Simulation summary

tetragonal perovskite BaTiO3, Lu substitutional on Ba, 1 out of 8 by r²SCAN => substitution energy E_sub 0.2 eV